Simulation summary

aqueous conversion of [Zn(C7H5O2)(H2O)5]⁺ (octahedral, singlet, ligand bound by 1 carboxyl O) to [Zn(C7H5O2)(H2O)3]⁺ (trigonal bipyramidal, singlet, ligand bound by 2 carboxyl O), balanced by liquid water; ligand, in any protonation state: benzoate | ωB97M-V/SMD//B3LYP-D4 with no outer waters (remark: not checked against measurements) | change in standard Gibbs free energy at 25 °C 5.2 kJ mol⁻¹
ZrO2 (polar orthorhombic, Pca2_1) co-doped with Al on 3.12% and Ga on 3.12% of cation sites, with charge-compensating vacancies on 1.56% of the O sublattice, stress-free, one quasi-random Zr30AlGaO63 cell, uniform polarization reversal through the tetragonal structure | r2SCAN+rVV10 (remark: not checked against measurements; the reversed state isn't stable) | ΔE‡ to reach the t phase 9.9 meV per formula unit
zircon-type HfSiO4, B-on-Si substitution neighboring a vacant O site (BSi–VO), in its lowest form at each charge | HSEsol (remark: not checked against measurements) | V_rel (q = 0) -5.1 Å³
gas-phase reaction BH2(NMe2) → BH + HNMe2 | transition-state theory on CCSD(T)//PBE0-D3(BJ) (remark: not checked against measurements; the saddle lies below the separated products) | decadic logarithm of k∞ in s⁻¹ at a temperature of 200 °C -36.4 | decadic logarithm of k∞ in s⁻¹ at a temperature of 300 °C -26.9 | decadic logarithm of k∞ in s⁻¹ at a temperature of 400 °C -20.2
F_O defect in a-In-Zn-O (In/Zn = 1/1), at an O site originally bonded to Zn at 1.93 Å, Zn at 1.95 Å, In at 2.05 Å, Zn at 2.18 Å | r2SCAN meta-GGA (remark: a learned potential made the glass; not checked against measurements; one site in one model; in a larger cell the conduction band may take its electrons; includes a lasting rearrangement of the glass) | trap depth E_c − E_t (1+/1-) -2.52 eV
electron-impact fragmentation of CHClBr2 gas into the cation CHBr2⁺ and the atomic anion Cl⁻ | CCSD(T)//ωB97X-D3(BJ) (remark: not checked against measurements) | thermodynamic threshold (T = 0 K) 7.70 eV
a-Ta2O5 with a surface OH coverage of 4.7 per nm², reaction O-H* + MoCl5 → O-MoCl4* + HCl at a full inhibitor layer of butanethiol (bound by BuSH + OH* → C4H9S* + H2O; 3.1 per nm²), less one molecule per cell,, 1.27 nm² cell, gas at 10 Pa | transition-state theory on r2SCAN+rVV10 (remark: not checked against measurements; from a constrained structure, not a true saddle; one patch of a glass that a learned potential made; the products lie above the transition state; the slab has a lower form; with estimated vibrations) | log10 of the first-order pre-exponential factor for reaction of the adsorbed species in s⁻¹ at 400 °C 13.0
the second transition state in the aqueous cleavage of the P-O bond of PO(OH)2-OPO(OH)2 (a cluster model of phosphosilicate glass) by HF with H3O⁺, 3 further explicit waters, etchant at 1 mol/L, its parts already together, associative path; at this point: H transfer | ωB97M-V/SMD//B3LYP-D4 | P–O(leaving group) Wiberg bond index 0.50 | IAO charge on the central P atom 2.28 e | IAO-derived partial atomic charge on the O being displaced -0.96 e
Si(SiH3)F2-SiH3 + ClO⁻ reaction in water (Si–Si bond oxidation, silicon cluster model), 3 further explicit waters, etchant at 1 mol/L, multistep oxidation | r2SCAN-D4/SMD//B3LYP-D4 (remark: this method missed its lab check; the change with temperature is unreliable; rough, as its top isn't a saddle) | lg(k/s⁻¹) per bond from Eyring theory at 80 °C and c(etchant) = 1 mol/L 6.0
a-Si3N4 surface model with 4.3 NH2 sites and 4.3 NH sites per nm², etch step (*N)2SiF2 + H2O(g) → (*N)SiF2(OH) + *NH (H2O breaking the Si-N back bond; once the site has reacted with 1 HF), at the Si that starts bonded to F at 1.59, F at 1.60, N at 1.72 and N at 1.73 Å, whose 1.72 Å bond breaks, 1.16 nm² cell | r2SCAN+rVV10 (remark: one patch of a glass that a learned potential made; one site of one small amorphous model; the surface is metastable, as it has a lower form) | computed band gap of the thin slab before the reaction step, including surface states 3.91 eV
uncovered (110) face of molybdenum, C atom (bonded to 3 H and C, and to Mo of the surface) of intact adsorbed acetylacetone (enol), coverage 0.89 per nm² | r2SCAN ΔSCF on r2SCAN+rVV10 geometries (remark: its lab check passed, but had no case like this) | binding energy E_b of the carbon 1s level with respect to the Fermi energy after calibration to one experimental line 285.14 eV
reaction H2* + Cl* → HCl* + H* on Al-terminated RuAl(100) | optB88-vdW//rev-vdW-DF2 (remark: the same calculation in rev-vdW-DF2 missed its lab check; probably too high; only an estimate, as no saddle converged; the top lies below the separated reactants or products) | activation barrier from reactants adsorbed at infinite separation 1.43 eV
substitutional Mg on an In site with added H near the amorphous HfO2/amorphous In2O3 interface, 3.0 Å into the amorphous In2O3 from interface 1 | HSE06 hybrid DFT (remark: one site in one model; a metastable level; the glass itself may hold the carrier; its depth differs with its charge; this method missed its lab check) | thermodynamic transition level ε(+2/+1) relative to the valence band maximum of amorphous In2O3 1.82 eV
HCl-mediated splitting of the Hf–O bond in the HfF3-OSi(OH)3 cluster model of hafnium silicate in aqueous media, 3 further explicit waters, etchant at 1 mol/L, its parts already together, a path on which the metal first binds the new group | PBE0-D3(BJ)/SMD//B3LYP-D4 (remark: this method missed its lab check; the metal has fewer neighbors than in many solids, so may react far more easily than its film; the metal may hold too few waters; ωB97M-V's barriers on metals are below measured ones; forms with a further bridge, which can be much lower, were left out) | overall free-energy barrier ΔG‡ (25 °C, largest climb from the reactants or any earlier minimum) 33.3 kJ mol⁻¹ | log10 k (Eyring, per bond, k in s⁻¹, 25 °C, 1 M preassociated etchant) 7.0
Mo adatom on Mo/Si-terminated A15 Mo3Si(100), ideal cut, lowest-energy termination | DFT (PBEsol) (remark: the same calculation in r2SCAN missed its lab check on pure metals' adatoms) | hopping barrier in the faster of two perpendicular in-plane directions 1.83 eV | activation energy of diffusion, formation plus migration (along the faster of two perpendicular surface axes, stoichiometric crystal at 300 °C) 3.20 eV | energy barrier to surface migration in the slower of two mutually perpendicular directions 1.89 eV | activation energy of diffusion, formation plus migration (along the slower of two perpendicular surface axes, stoichiometric crystal at 300 °C) 3.26 eV
hydroxylated α-Al2O3(0001) slab carrying 15.3 bridging OH groups per square nanometer of surface, surface O atom (bonded to 2 Al, and to Hf of the adsorbate; accepting an H bond from O; level with the adsorbate-free surface's top heavy atom) beside the adsorbed product of the step O-H* + Hf(NEt2)4 → O-Hf(NEt2)3* + HNEt2, coverage 0.73 per nm² | HSE06 ΔSCF on r2SCAN+rVV10 geometries (remark: its lab check passed, but had no case like this; the product may have lower forms) | O 1s binding energy (referenced to the vacuum level of the adsorbate-free surface, calibrated to one measured line) 533.43 eV | O 1s binding energy shift relative to the substrate peak -0.72 eV